Within r2SCAN on r2SCAN+rVV10 geometries, a surface Si atom (bonded to Si and 2 Ge, and to O of the adsorbate; 0.5 Å below the adsorbate-free surface's top heavy atom) beside intact adsorbed O3 on bare Si0.5Ge0.5(100) in the p(2×2) buckled-dimer reconstruction (θ = 0.82 nm⁻²) (remark: one random arrangement of the alloy; at best metastable, as a reacted form is lower) is found to have a Bader charge of Si (ground state) of 0.94 e and a Bader charge of Si (with the core hole, counting its charge) of 0.15 e.

An O atom (bonded to H and C; donating an H bond to O) of intact adsorbed tBuCOOH on OH-terminated m-ZrO2(-111) (4.5 bridging OH nm⁻²) (θ = 0.75 nm⁻²) was studied in r2SCAN ΔSCF on r2SCAN+rVV10 geometries (remark: its lab check passed, but had no case like this; at best metastable, as a reacted form is lower), where its core-level O 1s binding energy (from the vacuum level of the adsorbate-free surface, calibrated to one measured line) equals 538.15 eV, its core-level O 1s binding-energy shift (relative to the substrate's own line) equals 3.49 eV, its initial-state part of the O 1s shift (relative to the substrate's own line) equals 1.94 eV and its final-state (screening) part of the O 1s shift (relative to the substrate's own line) equals 1.55 eV.

The reaction Te-O + H2O → Te-OH + H-O of one molecule with one Te-O bond in non-crystalline TeO2 (one bond chosen as representative, 2.02 Å long, coordination 4 O at the attacked Te and 2 Te at the leaving O, angle at that O 119°) was studied in r2SCAN+rVV10 (remark: barely checked against measurements; a learned potential made the glass; probably about 0.2 eV too low, to judge by coupled cluster on molecules; the attacked bond doesn't fully break), where its transition-state energy (relative to the free gas and the empty glass) equals 0.87 eV and its activation barrier (from the molecule's lowest state beside the bond) equals 0.83 eV.

An ordered monolayer of the alcohol C10H5F17O (R-OH → RO* + ½ H2, R = 1H,1H,2H,2H-perfluorodecyl) on pristine Ni(111) was studied in r2SCAN+rVV10 on rev-vdW-DF2 geometries (remark: this kind of calculation missed its lab check), where its packing density with the lowest energy per molecule (out of 2.4, 2.75 and 3.21) equals 3.21 molecules/nm².

Within r2SCAN on HSE06 geometries, iron incorporated on the gallium sublattice (FeGa) in β-Ga2O3 (charge -1, spin 2, on the Ga site with 6 O at a mean 2.00 Å, about Cs symmetry) is found to have a net spin on all the Fe atoms of 3.71 electrons, a net spin on all the Ga atoms of -0.01 electrons and a net spin on all the O atoms of 0.31 electrons.

Within optB88-vdW on rev-vdW-DF2 geometries, an ordered monolayer of the phosphonic acid C11H26NO3P (R-PO(OH)2 → RPO3H* + ½ H2, R = 11-aminoundecyl) on unfunctionalized TiN(100) (3.2 molecules/nm², 2 per cell) (remark: not checked against measurements; noisy by about 0.05 eV) is found to have a work function of the uncoated surface of 3.19 eV.

the elementary step SiHCl3* → SiHCl2* + Cl* on the EtCp-precovered (3.4 per nm²) Si-terminated CoSi2(111) surface (cell cross-section 1.49 nm^2) was studied in harmonic transition-state theory on RPBE//rev-vdW-DF2 (remark: the layer has a lower arrangement that the search missed; the barrier may be too high, as the path starts above the reactants' lowest state; the barrier may be too low, as DFT didn't follow the whole path), where its log10 of the reaction probability per collision from the gas (300 °C, if the layer doesn't block it) equals -22.3.

Within r2SCAN, Zr migration by the interstitial mechanism in HfSiO4 (space group I41/amd) (path: the lowest for long-range travel along one line, charge +4) (remark: a rival form or path lies close; not checked against measurements) is found to have a migration barrier at a hydrostatic volume change of -1.5% of 1.269 eV, a migration barrier at a hydrostatic volume change of +1.5% of 1.193 eV, a migration barrier at -2% biaxial strain in the (001) plane of 1.820 eV, a migration barrier at +2% biaxial strain in the (001) plane of 0.502 eV, a migration barrier at -1% strain under uniaxial stress along [100] in the most favourable orientation of 1.420 eV and a migration barrier at +1% strain under uniaxial stress along [100] in the most favourable orientation of 1.106 eV.

Rh on In's site in bixbyite In2O3 (space group Ia-3) (charge +1, spin 1/2, on the In site with 6 O at a mean 2.18 Å, about Ci symmetry, nucleus: O with 4 In at 2.13 to 2.23 Å, 4.07 Å from the atom with the most spin, mean of 2 alike) was studied in HSE06, where its isotropic ¹⁷O hyperfine coupling a equals -1.64 MHz, its axial ¹⁷O hyperfine coupling b (A∥ = a + 2b) equals -1.37 MHz, its quadrupole coupling eQVzz/h of ¹⁷O equals -1.03 MHz, its field-gradient asymmetry η equals 0.76, its net spin on the atom (in its Voronoi cell) equals 0.007 electrons and its net p spin on the atom (in its PAW sphere) equals 0.007 electrons.

Within PBEsol on HSE06 geometries, the nitrogen–hydrogen complex (N_P–H_i) in zincblende InP (charge 0, spin 1/2, about C3v symmetry, nucleus: In with 4 P at 2.55 to 2.56 Å, 4.07 Å from the atom with the most spin, mean of 3 alike) (remark: the isotropic part lacks core polarization) is found to have an isotropic ¹¹⁵In hyperfine coupling a of 168 MHz and an axial ¹¹⁵In hyperfine coupling b (A∥ = a + 2b) of 5.94 MHz.

Within r2SCAN, an In atom (bonded to 5 O and 1 H; to 5 O without the defect; 1.98 Å from the defect) at an O vacancy holding one H (charge -1; as H on metal; the missing O was bonded to 1 Ga and 2 Zn; nearest metals Zn at 1.6 Å, Ga at 1.6 Å, Zn at 2.6 Å, Zn at 2.7 Å and Zn at 3.4 Å) in amorphous In-Ga-Zn oxide (In:Ga:Zn = 2:1:1) (remark: not checked against measurements; a learned potential made the glass; it may ionize in a larger cell; metals trap two of the electrons, and in HSE06 such forms are almost never as stable as charge +1; without the cell's charged background, about 0.2 eV higher per unit of positive charge; with the core hole its sign may differ) is found to have an initial-state In 1s binding-energy shift (relative to its element's mean in the defect-free film) of -0.32 eV and an initial-state In 1s binding-energy shift (relative to the same atom without the defect) of -0.26 eV.

Li on Ga's site next to interstitial F in wurtzite GaN (space group P63mc) (charge -2, spin 1/2, about Cs symmetry, nucleus: N with 4 Ga at 1.93 to 1.98 Å, 2.84 Å from the atom with the most spin, mean of 2 alike) was studied in HSE06, where its isotropic ¹⁴N hyperfine coupling a equals 2.55 MHz, its axial ¹⁴N hyperfine coupling b (A∥ = a + 2b) equals 1.18 MHz, its quadrupole coupling eQVzz/h of ¹⁴N equals -0.44 MHz, its field-gradient asymmetry η equals 0.24, its net spin on the atom (in its Voronoi cell) equals 0.017 electrons and its net s spin on the atom (in its PAW sphere) equals 0.001 electrons.

An O atom (bonded to 1 In and 3 Zn; 3.22 Å from the defect) at an O vacancy (charge 0; the missing O was bonded to 2 In and 2 Zn; nearest metals Zn at 1.7 Å, In at 1.8 Å, In at 2.1 Å, Zn at 2.3 Å and Zn at 3.0 Å) in amorphous indium-zinc oxide (1:1 In:Zn) was studied in r2SCAN (remark: not checked against measurements; a learned potential made the glass; with the core hole its sign may differ), where its initial-state O 1s binding-energy shift (relative to its element's mean in the defect-free film) equals 0.47 eV and its initial-state O 1s binding-energy shift (relative to the same atom without the defect) equals 0.13 eV.

An O atom (neighbours Ga at 1.89 Å (which has 4 O), Ga at 1.91 Å (3 O), In at 2.38 Å (6 O), In at 2.44 Å (7 O); 3.16 Å from the defect) at an O vacancy with one H 2.6 Å away (charge 0; as H on metal; the missing O was bonded to 2 In and 1 Ga; the metals nearest to the vacant site are Ga at 1.9 Å, In at 2.3 Å, In at 2.3 Å, Ga at 3.0 Å and In at 3.4 Å) in amorphous indium-gallium oxide (3:1 In:Ga) was studied in r2SCAN (remark: not checked against measurements; a learned potential made the glass; this form is never the stable one in HSE06), where its isotropic ¹⁷O hyperfine coupling equals -39.8 MHz, its principal ¹⁷O hyperfine value (smallest in size) equals -29.5 MHz, its principal ¹⁷O hyperfine value (middle in size) equals -29.6 MHz and its principal ¹⁷O hyperfine value (largest in size) equals -60.4 MHz.

Within HSE06 on r2SCAN geometries, an In atom inserted into amorphous In2O3 (εF = Eg/2, referenced to the VBM) (remark: not checked against measurements; a learned potential made the glass) is found to have a most stable charge state of 3 e.

vacancy-compensated Gd-doped Pca2₁ HfO2, Gd on 6.25% of cation sites and vacancies on 1.56% of O sites (film orientation (001), biaxial strain -2%, one Hf30Gd2O63 SQS, switching path: uniform, polar ↔ spacer layer swap) was studied in HSE06 on r2SCAN+rVV10 geometries (remark: not checked against measurements), where its switching barrier equals 64.2 meV per formula unit.

An N atom (bonded to 2 C and Hf, and to Si of the surface) of intact adsorbed HfCp(NMe2)3 on amorphous SiO2 with 4.1 F per nm² (coverage 0.69 per nm²) was studied in r2SCAN ΔSCF on r2SCAN+rVV10 geometries (remark: its lab check passed, but had no case like this; one small patch, and a learned potential made the glass; the surface is metastable, as it has a lower form), where its core-level N 1s binding energy (from the vacuum level of the adsorbate-free surface, calibrated to one measured line) equals 404.97 eV.

Interstitial N paired with Ti substituting for Al in RuAl (space group Pm-3m, cubic) (CsCl-type structure, 108-site supercell, separation 1.88 Å, 4 shared host neighbours, N with 1 Al and 4 Ru neighbours) was studied in r2SCAN (remark: not checked against measurements), where its binding energy (positive if they attract) equals 0.360 eV.

a perovskite cell of 8 SrZrO3 units with co-substitution of 1 Zr by Al and 1 O by F (lowest-energy config. found, stress σ = 0, s.g. P1) was studied in DD-PBE0 on r2SCAN+rVV10 geometries (remark: not checked against measurements), where its calculated band gap equals 5.68 eV.

Within ωB97M-V/SMD//B3LYP-D4, the first intermediate in the aqueous cleavage of the Si-C bond of Si(OH)2F-CH2SiH3 (a cluster model of SiC or SiCO) by two HF (3 further explicit waters, etchant at 1 mol/L, its parts already together, associative path; at this point: adduct) is found to have a Si-C Wiberg bond order (bond to the leaving group) of 0.75, an intrinsic atomic orbital charge on the central Si of 1.87 e and an intrinsic atomic orbital charge on the leaving C of -1.12 e.

Within LAK with a full core hole on r2SCAN geometries, the O atom (of those within 4 Å) whose 1s level changes most at an O vacancy (charge 0) in amorphous indium-gallium oxide (1:5 In:Ga) (remark: such values missed their lab check; a learned potential made the glass; some sites include a lasting rearrangement of the glass) is found to have an onset of the O K-edge absorption (where the cross-section reaches 0.25 Mb, with 1 eV broadening, calibrated to ZnO's measured peak, mean over 32 sites) of 532.02 eV, an onset of the O K-edge absorption (where the cross-section reaches 0.25 Mb, with 1 eV broadening, calibrated to ZnO's measured peak, lowest of 32 sites) of 531.06 eV, an onset of the O K-edge absorption (where the cross-section reaches 0.25 Mb, with 1 eV broadening, calibrated to ZnO's measured peak, highest of 32 sites) of 533.03 eV, a scatter (1σ) of the onset of the O K-edge absorption (over 32 sites) of 0.53 eV, an onset of the O K-edge absorption (where the cross-section reaches 0.25 Mb, with 1 eV broadening, calibrated to ZnO's measured peak, mean over the 4 sites where it's bonded to 2 Ga) of 531.37 eV and an onset of the O K-edge absorption (where the cross-section reaches 0.25 Mb, with 1 eV broadening, calibrated to ZnO's measured peak, mean over the 15 sites where it's bonded to 3 Ga) of 532.25 eV.

a vacant oxygen site near the boundary between the Al2O3 overlayer and arsenic-terminated GaAs(001) (4.0 Å into the amorphous Al2O3 from interface 1, the upper (001) face of GaAs terminated in arsenic, at a site bonded to 3 aluminum atoms) was studied in HISS (remark: one site in one model; not converged with the cell's size; a lower structure may be missing; the same calculation in HSE06 missed its lab check), where its transition level above valence band of GaAs (+2/0) equals 0.24 eV.

the aqueous oxidation of the Si-H bond of Si(OH)3-H by H2O2 with HCl (3 further explicit waters, etchant at 1 mol/L, its parts already together, multistep oxidation) was studied in ωB97M-V/SMD//B3LYP-D4 (remark: this method missed its lab check), where its gas-phase electronic part of the Gibbs energy barrier at 25 °C equals 59.7 kJ/mol, its continuum solvation part of the Gibbs energy barrier at 25 °C equals -0.3 kJ/mol, its zero-point part of the Gibbs energy barrier at 25 °C equals -0.6 kJ/mol, its thermal enthalpy part of the Gibbs energy barrier at 25 °C equals -2.3 kJ/mol and its entropic (-TΔS) part of the Gibbs energy barrier at 25 °C equals 55.3 kJ/mol.

Within RPBE//r2SCAN+rVV10, the reaction GaCl3(g) → GaCl2* + Cl* (dissociative adsorption) at two atoms of one trimer (bare As and bare As) on (111)B-oriented InAs with a clean 2×2 surface (periodic surface cell, 1.92 nm²) (remark: not checked against measurements) is found to have an adsorption energy before reaction (negative if bound) of -0.07 eV and a reaction energy (from the separated reactants to the product) of 0.40 eV.

Within ωB97M-V/C-PCM//B3LYP-D4, the oxidation of the Si–C bond in Si(OH)2F-CH3 (a cluster model of a low-k organosilicate dielectric) by aqueous H2O2 (multistep oxidation in 1 M etchant with 3 extra explicit solvent waters) (remark: this method missed its lab check) is found to have a Gibbs energy of the reactant complex relative to the separated reactants (25 °C) of 19.1 kJ/mol, a Gibbs energy of the intermediate relative to the separated reactants (adduct, 25 °C) of 80.9 kJ/mol and a Gibbs energy of the product complex relative to the separated reactants (25 °C) of -320.3 kJ/mol.

Within harmonic transition-state theory on rev-vdW-DF2, the Si3H8* → SiH3SiHSiH3* + H* step on Ni/Si-terminated NiSi(111) carrying 1.3 preadsorbed N,N'-diisopropylacetamidinate (iPr-amd) ligands per nm² (1.54 nm² cell, iPr-amd: N,N'-diisopropylacetamidinate) (remark: this method missed its lab check on clean surfaces' barriers; an adsorbed state may be short-lived; only a state on top of the layer, and a chemisorbed one may have been missed; it may split as it lands; a lower path, on which other bonds change too, may exist) is found to have a log10 of the forward rate constant in s⁻¹ (200 °C) of 7.1, a log10 of the forward rate constant in s⁻¹ (300 °C) of 7.9 and a log10 of the forward rate constant in s⁻¹ (400 °C) of 8.4.

Within r2SCAN, Sr on Hf's site in HfZrO4 (space group Pc) (net spin 1 μB at charge -1 and 0 μB at charge -2) (remark: one charge is never the lowest (negative U); such energies were too low in their lab check) is found to have a vertical emission energy if radiative (electron capture at charge -1) of 2.70 eV.

The boron–zirconium complex (BAl–ZrAl) in wurtzite AlN (charge +1, C1 symmetry, local vibrational mode: the 3rd highest of 3 found about its light atoms, mostly of atoms other than the defect's B, in a phonon gap) was studied in HSE06 at r2SCAN's lattice (remark: its lab check passed, but had no case like this; the structure may be metastable in r2SCAN; the defect has a further local mode, which wasn't calculated), where its harmonic wavenumber equals 593 cm-1.

the aqueous cleavage of the Si-O bond of Si(OH)3-OPO(OH)2 (a cluster model of phosphosilicate glass) by F⁻ with NH4⁺ (3 further explicit waters, etchant at 1 mol/L, its parts already together, associative path) was studied in ωB97M-V/SMD//B3LYP-D4 (remark: this method missed its lab check; the change with temperature is unreliable), where its Gibbs energy barrier at 80 °C (largest rise from the reactants or any minimum reached first) equals 32.9 kJ/mol and its log10 of the Eyring rate per bond in s⁻¹ (80 °C, 1 mol/L of preassociated etchant) equals 8.0.

Within optB86b-vdW, a parallel InTe bilayer (GaSe prototype) translating from AbbA BccB to AbbA CaaC stacking (registry given bottom first, anions in caps) (remark: not checked against measurements; sensitive to the choice of valence shells) is found to have an interlayer binding energy of 18.24 meV/Å², a sliding barrier of 25.51 meV per unit cell, a sliding barrier per area of 1.586 meV/Å² and a peak interlayer shear stress of 322 MPa.

An F atom (bonded to 2 Ga of the surface) of reacted ClF3 (split into Cl (on As), F (on As) and 2 × F (on Ga)) on clean (110)-oriented GaAs surface (θ = 0.74 nm⁻²) was studied in HSE06 ΔSCF on r2SCAN+rVV10 geometries (remark: not checked against measurements; other products may be lower), where its core-level F 1s binding-energy shift (relative to F bonded to Cl in gaseous ClF3, a mean over 3 such atoms) equals -3.44 eV.

the reaction CoCl2* + H* → CoCl* + HCl* on Al/Co-terminated CoAl(110) precovered with 6.6 H per nm² (0.91 nm² cell) was studied in rev-vdW-DF2 (remark: this method missed its lab check on clean surfaces' barriers; only an estimate, as no saddle converged), where its activation barrier from the separately adsorbed reactants equals 1.30 eV, its reverse activation barrier from the separately adsorbed products equals 0.15 eV and its energy of the transition state less that on the clean surface, both relative to the gas equals -0.39 eV.